Simulation summary

According to r2SCAN, Nb5Ru6Al in Immm, orthorhombic has a density of states at the Fermi level of 0.76 per eV per atom.